Simulation summary

r2SCAN gives PtGd2BaO5 (#127) a one-dimensional r.m.s. amplitude of vibration of barium atoms at 0 K of 0.038 angstrom, a one-dimensional r.m.s. amplitude of vibration of gadolinium atoms at 0 K of 0.031 angstrom, a one-dimensional r.m.s. amplitude of vibration of platinum atoms at 0 K of 0.027 angstrom and a one-dimensional r.m.s. amplitude of vibration of oxygen atoms at 0 K of 0.061 angstrom.

r2SCAN predicts that MoSc (#129) has a plasma energy ħω_p of 3.9 eV, a Fermi-surface rms of the electron group velocity of 0.41 ×10⁶ m/s, an Allen–Dynes logarithmically averaged phonon energy of 19 meV, a ħω̄_2 of 23 meV, a λ⟨(ħω)²⟩ of 130 meV² and a phonon energy at which the cumulative electron-phonon coupling λ(ω) reaches half its total of 22 meV.

r2SCAN + spin-orbit coupling gives PdBaO3 (#186) an undoped Seebeck coefficient at 900 K of 161 μV/K.

HSE06 predicts that Ag3ScAs2O8 (#12) has an ε∞ of 3.71, a refraction index of 1.93, a linear birefringence of 0.044, a sub-bandgap reflectance of 0.100 and an electronic polarizability αe of 21.2 Å³ per formula unit.

r2SCAN gives TbOCl (#129) (remark: without LO-TO splitting) an ω_max(Γ) of 526 cm-1.

r2SCAN+U+rVV10 and HSE06 gives C4H6Mn2O6 (#14) an ε∞ of 2.70, an ε_ionic of 3.32, a refraction index of 1.64, a linear birefringence of 0.105, a sub-bandgap reflectance of 0.059 and an electronic polarizability αe of 14.7 Å³ per formula unit.

HSE06 + spin-orbit coupling gives SrLiSb (#62) an intrinsic electrical conductivity divided by the relaxation time at 600 K of 0.00020 ×10¹⁸ per Ω m s and an intrinsic electrical conductivity divided by the relaxation time at 900 K of 0.010 ×10¹⁸ per Ω m s.

r2SCAN predicts that scheelite SrWO4 (I41/a) has an ε∞ of 3.34, an ε_ionic of 5.32, a refraction index of 1.83, a linear birefringence of 0.009, a sub-bandgap reflectance of 0.086 and an electronic polarizability αe of 9.21 Å³ per formula unit. When SrWO4 (I41/a) is measured, the refractive index is 1.8807 (scheelite, single crystal, at 632.8 nm, along c, minimum deviation prism).

r2SCAN predicts that Co5V4Sb5 (#82) has a phonon cutoff frequency of 346 cm-1, a highest long-wavelength LO phonon frequency ωLO of 346 cm-1, a mean vibrational frequency of 212 cm-1, a Debye characteristic temperature from the first moment of the phonon spectrum of 407 K, a largest phonon band gap of 15 cm-1 and a vibrational zero-point energy of 39.4 meV/atom.

r2SCAN + spin-orbit coupling gives CB electrons in ZnBa3Sb2O9 (#194) a 300 K Seebeck coefficient when doped to 1e+18 carriers per cubic centimeter of -350 μV/K, a 300 K Seebeck coefficient when doped to 1e+19 carriers per cubic centimeter of -164 μV/K and a 300 K Seebeck coefficient when doped to 1e+20 carriers per cubic centimeter of -51 μV/K.

PBEsol + spin-orbit coupling gives Mo3W (#166) a SC gap of 0.041 meV, a superconducting London penetration depth of 29 nm, a ξ of 3200 nm, an electronic specific heat coefficient γ including electron-phonon enhancement of 7.0 mJ/(K² mol of formula units), a sum of the spin-up and spin-down DOS at the Fermi energy of 0.54 per eV per atom and a plasma energy ħω_p of 8.1 eV.

r2SCAN gives InTaS2 (P-6m2) a formation energy per atom of -1.0 eV/atom.